AlAu2Y [P63/mmc] by r²SCAN -> yttrium electric field gradient (V_zz) -3.43 ×10²¹ V/m², electric field gradient asymmetry η at the yttrium nucleus 0.00, aluminum electric field gradient (V_zz) 3.16 ×10²¹ V/m², electric field gradient asymmetry η at the aluminum nucleus 0.00, absolute value of the nuclear quadrupole coupling constant of aluminum 11.2 MHz, highest zero-field quadrupole resonance frequency of the Al nuclei 3.36 MHz
ThNa3Br7 [Cm] by r2SCAN+rVV10 -> thorium electric field gradient (V_zz) 4.70 ×10²¹ V/m², electric field gradient asymmetry η at the thorium nucleus 0.13, absolute value of the nuclear quadrupole coupling constant of thorium 353 MHz, highest zero-field quadrupole resonance frequency of the Th nuclei 106 MHz
Pt3Fe [I4/mmm] by r²SCAN -> iron electric field gradient (V_zz) -1.64 ×10²¹ V/m², electric field gradient asymmetry η at the iron nucleus 0.00
LaCe3Ti4O12 [Pm] by r2SCAN+U -> lanthanum electric field gradient (V_zz) -9.87 ×10²¹ V/m², electric field gradient asymmetry η at the lanthanum nucleus 0.78, absolute value of the nuclear quadrupole coupling constant of lanthanum 49.1 MHz, highest zero-field quadrupole resonance frequency of the La nuclei 9.85 MHz